| Compound | Space group | Case | Functional | Result |
|---|---|---|---|---|
| Al3Sc2La3O12 | Ia-3d, cubic | - | DFT-r2SCAN | compression modulus 158 GPa |
| Ga2InTe3(001) slab | C2/m, monoclinic | - | r2SCAN+rVV10 | surface formation energy 0.10 J m-2 |
| BaCaTe2 | P63/mmc | - | DFT-HSE06 | theoretical minimum direct band gap 2.86 eV; theoretical E_g (with SOC) 1.88 eV |
| silicon carbide | Pnnm, orthorhombic | point defect V_{Si}^0 | DFT-r2SCAN | change in net spin moment caused by a single vacancy 0.00 μB |
| Pb2Sc8N7 | P63/mmc | (0001) surface | r2SCAN+rVV10 | work function φ 4.77 eV |
| Sc2La2Sr2O7S(001) slab | Cmmm, orthorhombic | - | DFT-r2SCAN | surface formation energy 0.59 J m-2 |
| Sc2TiN3 | C2/m | (10-1) surface | DFT-r2SCAN | work function φ 2.39 eV |
| NbTi4ZrRbSi10As2 | Pmmn, orthorhombic | - | DFT-r2SCAN | mass density 4.57 g/cm³; formation energy ΔE_cp relative to the most competing phases 53 meV per atom; energy of cohesion 5.01 eV per atom; Fermi-level density of states 0.24 per eV per atom |